[r2SCAN+rVV10] short-circuited metal/ferroelectric/metal stack of wurtzite Al0.67Sc0.33N (0001) on Pt(111), topped by Pd(111), 8 cation planes thick, ordered alloy with zigzag chains of the rarer cation, fcc Pt and fcc Pd strained to fit the film, abrupt single-domain model, polarized toward the top interface, at the interface that the polarization points away from (remark: not checked against measurements): 2D density of Al(film)···Pt(electrode) close contacts = 21.7 per nm², minimum d(Al–Pt) across the interface (film Al, electrode Pt) = 3.02 Å, mean separation of film Al and electrode Pt atoms in contact across the interface = 3.05 Å